Computed values

Fe2PtNiN (P4/mmm); HSE06 hybrid DFT; calculated band-gap energy: 0.0 eV
C2H6Br5SeTa (Cmc21), at 2 GPa; RS-DDH; calculated band-gap energy: 3.4 eV
W3Se2Te4 (No. 187); r2SCAN+rVV10 (remark: doubtful: two programs disagree under rev-vdW-DF2); calculated band-gap energy: 0.5 eV
gold boride (Au4B) (No. 166), under biaxial strain of -2.4% in the (0001) plane; HSE06 hybrid DFT; calculated band-gap energy: 0.0 eV
Ba-Ag-Au-Bi compound Ba4AgAu2Bi (No. 160), ordering with R3m symmetry, 50% of pairs unlike; HSE06 hybrid DFT; calculated band-gap energy: 0.0 eV
Co2AlSn (I4/mmm); SCAN+rVV10; calculated band-gap energy: 0.0 eV
C4H15B11Br6Si (P-1); HSE06+D3; calculated band-gap energy: 5.0 eV
CoNi3SiGe (No. 156); WC; calculated band-gap energy: 0.0 eV